Calculated properties

Compound; System; Theory; Remark; Energy of reaction for ligand uptake [eV]
β-ZrF4(100) + 1 ZrF4 unit; reaction Zr* + THF(g) → Zr(THF)* at the added Zr atom (originally bonded to 6 F), periodic surface cell, 1.54 nm² in area; ωB97M-V//r2SCAN+rVV10; not checked against measurements; -1.55
α-AlF3(01-12) with a single AlF3 ad-unit; reaction Al(NH2)2* + F* + NH3(g) → Al(NH2)3* + HF(g) at the added Al atom (originally bonded to 5 F), periodic surface cell, 1.92 nm² in area; HSE06-D3(BJ)//r2SCAN+rVV10; not checked against measurements; 0.53
HfO2(-111) (monoclinic, fluorinated surface, 18.3 F/nm²); "reaction HfBr* + F* + HBr(g) → HfBr2* + HF(g) at a top Hf atom (originally bonded to 6 F; already out on the surface, 6.3 Å from its lattice site), 1.31 nm² cell of a rebuilt version of the surface"; r2SCAN+rVV10; "not checked against measurements; the surface has many rebuilt forms, and lower ones may exist; the surface is metastable, as it has a lower form"; 0.26
fluorinated α-Al2O3 (0001) surface with an F coverage of 10.2 nm⁻²; reaction Al(acnac)* + F* + Hacnac(g) → Al(acnac)2* + HF(g) (acnac = 4-iminopent-2-en-2-olate) at a top Al atom (originally bonded to 3 F and 3 O), 1.37 nm² cell of a rebuilt version of the surface; ωB97M-V//r2SCAN+rVV10; "not checked against measurements; the surface has many rebuilt forms, and lower ones may exist"; -0.60